First-principles data

[r²SCAN ΔSCF on r²SCAN+rVV10 geometries] clean Mo(110), F atom (in F4W; bonded to W) of the adsorbed product of the step WF5* → WF4* + F* (earlier: WF6 dissociates at its bond to F), coverage 0.89 per nm² (remark: its lab check passed, but had no case like this; the product may have lower forms): core-level F 1s binding energy (from the Fermi level, calibrated to one measured line) = 684.69 eV
[r2SCAN] amorphous phase of In-Ga-Zn-O with 5:1:6 cation stoichiometry, O atom (bonded to 1 In, 1 Ga and 2 Zn; 2.82 Å from the defect) at interstitial H (charge -1; as H on metal; nearest metals Zn at 1.7 Å, In at 2.0 Å, In at 2.6 Å, Zn at 3.0 Å and Ga at 3.1 Å) (remark: such values missed their lab check; a learned potential made the glass; usually not the lowest form at this charge): quadrupole coupling C_Q of ¹⁷O = -2.96 MHz, field-gradient asymmetry η = 0.44